First-principles data

| compound | space group | system | method | remark | result | measured |
|---|---|---|---|---|---|---|
| wurtzite AlN with Lu on 16.7% of the cation sites | - | (0001) film at +1% biaxial strain, one quasi-random Al40Lu8N48 cell | r2SCAN | not checked against measurements | cell length a 3.243 angstrom; cell parameter c 5.014 angstrom | - |
| wurtzite AlN with In on 33.3% of the cation sites | - | (0001) film at +1% biaxial strain, one quasi-random Al32In16N48 cell | PBEsol | not checked against measurements | cell length a 3.279 angstrom; cell parameter c 5.203 angstrom | - |
| LuPdAl | No. 189 | - | r2SCAN | the lattice has imaginary phonons at 295 K in one or more functionals | cell length a 7.094 angstrom; cell parameter along the c axis 3.9037 angstrom | - |
| YAg2 | No. 139 | - | r2SCAN | - | cell length a 3.716 angstrom; cell parameter along the c axis 9.226 angstrom | a = 3.701, c = 9.201 Å (MoSi2 type) |